WSi2O7 (Pmma) was studied in DFT (r2SCAN), where its mean surface energy of the equilibrium shape equals 0.33 J/m², its share of the equilibrium shape on its main form of face equals 77 %, its flatness of the equilibrium shape equals 5.09, its elongation of the equilibrium shape equals 1.92, its sphericity of the equilibrium shape equals 0.51 and its formation energy of a 5 nm particle equals -2.617 eV per atom.

Within r2SCAN+rVV10, Mn4GaSe4S4 (F-43m) is found to have a mean surface energy of the equilibrium shape of 0.42 J/m², a flatness of the equilibrium shape of 1, an elongation of the equilibrium shape of 1 and a formation energy of a 5 nm particle of -0.725 eV per atom.